Task: estimate the PBEsol+DMFT result for Al4CuMo (P4/mmm, No. 123).
Answer: largest lasting moment of a d shell in the paramagnet 0.269 μB and largest instantaneous moment of a d shell 1.801 μB

Task: estimate the PBEsol+DMFT result for Sb substituting for Se (site 7 of 7) in Mo3Se7TeV (P3m1, No. 156) (dopant: Sb, 3.57%).
Answer: largest lasting moment of a d shell in the paramagnet 0.705 μB and largest instantaneous moment of a d shell 1.924 μB

Q: What does PBEsol+DMFT give for the (100) surface of BaCoNd2O5 (Immm, No. 71) (thickness t = 3.7 Å)?
A: The largest lasting moment of a d shell in the paramagnet is 2.860 μB and the largest instantaneous moment of a d shell is 2.894 μB.

Q: What does PBEsol+DMFT give for Ni4Cu5 (I4/mmm)?
A: The largest lasting moment of a d shell in the paramagnet is 0.241 μB and the largest instantaneous moment of a d shell is 0.996 μB.

Q: What does PBEsol+DMFT give for Ge2Te2TiZr (P4mm, No. 99)?
A: The largest lasting moment of a d shell in the paramagnet is 0.108 μB, the largest instantaneous moment of a d shell is 1.617 μB and the mass enhancement of the quasiparticles is 1.084.

Task: estimate the PBEsol+DMFT result for Pt3V (P6_3/mmc, No. 194).
Answer: largest lasting moment of a d shell in the paramagnet 0.664 μB, largest instantaneous moment of a d shell 1.975 μB and mass enhancement of the quasiparticles 1.305

Task: estimate the PBEsol+DMFT result for Au substituting for Co in L12 Co3Ta (site fraction 1/24).
Answer: largest lasting moment of a d shell in the paramagnet 0.254 μB and largest instantaneous moment of a d shell 1.448 μB

Task: estimate the PBEsol+DMFT result for RhCo2NiAg2 (P1).
Answer: largest lasting moment of a d shell in the paramagnet 1.369 μB, largest instantaneous moment of a d shell 1.795 μB and mass enhancement of the quasiparticles 3.304